Gd₃GaO (space group Pm-3m, #221) | HSE12s (remark: not the ground state) | bulk elastic modulus 80 GPa
Pt₃Ag₂Cu (space group P-3m1, #164) | EAM (force field) | bulk elastic modulus 183 GPa
NbRuIr₂ (space group P4/mmm, #123) | GGA-PBEsol | bulk elastic modulus 331 GPa
AuGeAs (space group P3m1) | HSE | bulk elastic modulus 92 GPa
Sr₂CuPbTe₄ (space group P2/m, #10) | GGA-PBEsol | bulk elastic modulus 35 GPa
Mg3ZnSe4 (space group R-3m) | MACE-MPA-0 (machine-learned potential) | bulk elastic modulus 64 GPa
ScRhPdCd (space group F-43m, #216) | PET-OMat-S (machine-learned potential) | bulk elastic modulus 125 GPa
BeAg₂SiS₄ (space group I-42m, #121) | MACE-MPA-0 (machine-learned potential) | bulk elastic modulus 64 GPa
In₂GaPAs₂ (space group Imm2, #44) | GGA-PBEsol | bulk elastic modulus 63 GPa
LuFClI (space group R3m) | rVV10 | bulk elastic modulus 35 GPa
NbTi₄Mo (space group P3m1, #156) | GGA-PBEsol | bulk elastic modulus 145 GPa
MgScHf2N (space group P4/mmm) | PET-MAD-S 1.6 (machine-learned potential) | bulk elastic modulus 113 GPa
YTi₂Ru₃ (space group P4/mmm, #123) | HSE | bulk elastic modulus 191 GPa
Cd₄MgS₄Se (space group R3m, #160) | PET-OMat-S (machine-learned potential) | bulk elastic modulus 51 GPa
In₂GaAlSb₄ (space group P-4m2, #115) | DFT-LDA | bulk elastic modulus 51 GPa
LiFeF₄ (space group I-4, #82) | HISS | bulk elastic modulus 7 GPa